Computed values

r2SCAN+rVV10 predicts that SbTeCl (Pmn21) has a theoretical energy band gap of 0.40 eV.